{"formula": "Cr2TiO4", "sg": "C2/c", "case": "neutral Ti vacancy, 28-atom cell", "xc": "GGA-PBEsol", "total magnetic moment per cell [μB]": 0.000, "highest spin magnetic moment among all atomic sites [μB]": 2.762}
{"formula": "monoclinic SrClBr", "sg": "Pm", "case": "neutral chlorine vacancy defect (4-fold site), supercell of 24 atoms", "xc": "GGA-PBEsol", "total magnetic moment per cell [μB]": 1, "highest spin magnetic moment among all atomic sites [μB]": 0.027}
{"formula": "orthorhombic VTiO4", "sg": "Pca21", "case": "antimony incorporated on the vanadium sublattice, 1 in every 8 substituted", "xc": "r²SCAN", "total magnetic moment per cell [μB]": 8, "highest spin magnetic moment among all atomic sites [μB]": 1.359}
{"formula": "cubic calcium fluoride", "case": "manganese incorporated on the calcium sublattice, 1 in every 8 substituted", "xc": "LDA", "total magnetic moment per cell [μB]": 5, "highest spin magnetic moment among all atomic sites [μB]": 4.521}
{"formula": "In4NP2As", "sg": "P1", "case": "Fe substituting for In (site 3 of 4), 1 in 16", "xc": "r2SCAN+rVV10", "remark": "doubtful: the moment doesn't fit the electron count, so bands are partly filled on this k-mesh", "total magnetic moment per cell [μB]": 4.889, "highest spin magnetic moment among all atomic sites [μB]": 3.626}
{"formula": "rhombohedral NiMnCa3O6", "sg": "R-3c", "case": "zinc incorporated on the manganese sublattice, 1 in every 4 substituted", "xc": "BEEF-vdW", "remark": "not the ground state", "total magnetic moment per cell [μB]": 19, "highest spin magnetic moment among all atomic sites [μB]": 2.699}
{"formula": "Na2Ba2UO2S4", "sg": "P-1", "case": "Cd substituting for Na, 25% Cd", "xc": "PBEsol+SOC", "remark": "doubtful: the moment doesn't fit the electron count, so bands are partly filled on this k-mesh", "total magnetic moment per cell [μB]": 0.668, "highest spin magnetic moment among all atomic sites [μB]": 0.446, "largest orbital moment magnitude on any atom [μB]": 0.581}
{"formula": "α-PbO2-type germania", "case": "vanadium incorporated on the germanium sublattice, 1 in every 8 substituted", "xc": "LDA+U+SOC", "total magnetic moment per cell [μB]": 1, "highest spin magnetic moment among all atomic sites [μB]": 0.982, "largest orbital moment magnitude on any atom [μB]": 0.008}